{"formula": "TiNiC2", "sg": "P4/nmm", "xc": "PET-OMat-S (machine-learned potential)", "elastic constant C44 [GPa]": 44.78, "Poisson's ratio (Hill average)": 0.343, "longitudinal speed of sound in a polycrystal [km/s]": 7.191, "transverse speed of sound in a polycrystal [km/s]": 3.517, "elastic Debye temperature [K]": 557.0}
{"formula": "rhombohedral scandium gallium aluminum nitride (Sc3Ga2Al2N7)", "sg": "R3m, no. 160", "case": "-1.2% strain applied along the [11-20] axis", "xc": "r²SCAN", "volume [Å³ per atom]": 10}